First-principles data

Task: estimate the r2SCAN+rVV10 result for Cs2PtXe [Fm-3m].
Answer: atomic volume 39.4 Å³/atom

Q: What does r2SCAN+rVV10 give for Tl2Te5 [C2/m]?
A: The crystallographic density Dx is 7.10 g cm⁻³, the E_hull (compound itself excluded from the hull) is 14 meV per atom and the cohesive energy is 2.61 eV atom⁻¹.

Q: What does r2SCAN+rVV10 give for CuZrI6 [C2]?
A: The max. atomic moment is 0.35 Bohr magnetons, the saturation magnetic polarisation Js is 0.00 T and the energy by which FM order is favored over the best competing order is -2 meV per magnetic atom.

Task: estimate the r²SCAN result for barium ditelluride [C2/c].
Answer: net magnetic moment μ 0.00 μB/atom